Calculated properties

Q: What does r²SCAN give for BaRuAl3 in Pm-3m?
A: The EFG tensor eigenvalue Vzz for Ba is 0.00 ×10²¹ V/m², the EFG tensor eigenvalue Vzz for Ru is 0.00 ×10²¹ V/m², the EFG tensor eigenvalue Vzz for Al is -6.69 ×10²¹ V/m², the EFG asymmetry parameter η at the Al site is 0.00, the unsigned quadrupole coupling constant (QCC) of Al is 23.7 MHz and the position of the highest-frequency peak in the aluminum NQR spectrum is 7.12 MHz.

Task: estimate the r²SCAN result for YMg5In6 in No. 71.
Answer: EFG tensor eigenvalue Vzz for Y 1.04 ×10²¹ V/m² and EFG asymmetry parameter η at the Y site 0.99

Q: What does r²SCAN give for Zr5Co2Pd in No. 140?
A: The EFG tensor eigenvalue Vzz for Co is -2.74 ×10²¹ V/m², the EFG asymmetry parameter η at the Co site is 0.99, the unsigned quadrupole coupling constant (QCC) of Co is 27.9 MHz, the position of the highest-frequency peak in the cobalt NQR spectrum is 5.35 MHz, the EFG tensor eigenvalue Vzz for Pd is 7.34 ×10²¹ V/m² and the EFG asymmetry parameter η at the Pd site is 0.01.

Task: estimate the r2SCAN+rVV10 result for Rb2TmBiS4 in P2/m.
Answer: EFG tensor eigenvalue Vzz for Bi 3.56 ×10²¹ V/m², EFG asymmetry parameter η at the Bi site 0.17, unsigned quadrupole coupling constant (QCC) of Bi 36.3 MHz and position of the highest-frequency peak in the bismuth NQR spectrum 6.04 MHz

Q: What does r²SCAN give for Sr3Rh4Sn4 in No. 217?
A: The EFG tensor eigenvalue Vzz for Sr is -13.0 ×10²¹ V/m², the EFG asymmetry parameter η at the Sr site is 0.00, the unsigned quadrupole coupling constant (QCC) of Sr is 96.1 MHz, the position of the highest-frequency peak in the strontium NQR spectrum is 16.0 MHz, the EFG tensor eigenvalue Vzz for Rh is -1.83 ×10²¹ V/m² and the EFG asymmetry parameter η at the Rh site is 0.00.

Q: What does r²SCAN give for Sr2Pt6GaGe in No. 12?
A: The EFG tensor eigenvalue Vzz for Sr is -1.09 ×10²¹ V/m², the EFG asymmetry parameter η at the Sr site is 0.75, the unsigned quadrupole coupling constant (QCC) of Sr is 8.01 MHz, the position of the highest-frequency peak in the strontium NQR spectrum is 1.27 MHz, the EFG tensor eigenvalue Vzz for Ga is -11.5 ×10²¹ V/m² and the EFG asymmetry parameter η at the Ga site is 0.17.

Q: What does r2SCAN+rVV10 give for RbTlPSe4 in No. 11?
A: The EFG tensor eigenvalue Vzz for P is 1.70 ×10²¹ V/m² and the EFG asymmetry parameter η at the P site is 0.80.

Q: What does r²SCAN give for Hf2Zn2Sn in No. 65?
A: The EFG tensor eigenvalue Vzz for Hf is -15.9 ×10²¹ V/m², the EFG asymmetry parameter η at the Hf site is 0.67, the unsigned quadrupole coupling constant (QCC) of Hf is 1295 MHz, the position of the highest-frequency peak in the hafnium NQR spectrum is 264 MHz, the EFG tensor eigenvalue Vzz for Zn is -3.34 ×10²¹ V/m² and the EFG asymmetry parameter η at the Zn site is 0.11.